Within a photodiode's simulation (drift-diffusion, with HSE06's gap and carriers and r2SCAN+rVV10's spectrum), RuAs4 (space group C2/c) (wavelength: 980, thickness: 1000, diameter: 20, bias: 1, gap: HSE06, bands: hse06) is found to have a photodiode quantum efficiency (QE) at 980 nm of 0.00 % and a product of 3 dB bandwidth and QE of 0.00 GHz.